When W substituting for Rh at the Σ3 (112)[1-10] symmetric tilt grain boundary in CsCl-type RhAl (substituting for Rh 1.4 Å from the boundary plane, one solute atom per 0.87 nm²) is calculated with r2SCAN (remark: not checked against measurements), the segregation energy E_seg (zero: solute substituting in bulk RhAl, negative: bound) is 0.04 eV.